We ran TPSS on Ca2ZrPbO6 [P4/mmm, tetragonal] (remark: doubtful) and found that its hole mass (harmonic mean over directions) is 0.689 m_e.
When MgAl2S2Se2 [I4_1md, tetragonal] is calculated with DFT (PBEsol), the hole mass (harmonic mean over directions) is 0.467 m_e.